Simulation summary

formula & space group & system & method & result \\
\hline
MgPbSeS & P1 & - & HISS & electron band mass 0.45 m0 \\
Ag$_2$VPO$_6$ & C2/m, monoclinic & +1% biaxial strain in the (010) plane & r2SCAN meta-GGA & average high-frequency dielectric constant 4.508; zero-frequency electronic refractive index (directional average) 2.123 \\
Ti$_2$AlAg & P4/mmm, tetragonal & - & EAM (force field) & lowest ω$_{opt}$(Γ) (< 0 if imaginary) 129.9 cm-1 \\
Be4Zn4S7Se & P3m1 & - & PET-OMat-S (machine-learned potential) & lowest ω$_{opt}$(Γ) (< 0 if imaginary) 40.07 cm-1; Tr(κ$_L$)/3 at 300 K 18.18 W/m·K; lattice contribution to the thermal conductivity normal to the c axis at 300 K 20.80 W/m·K; c-axis κ$_{lat}$ at 300 K 12.92 W/m·K; average lattice thermal conductivity of the isotopically pure crystal at 300 K 19.53 W/m·K \\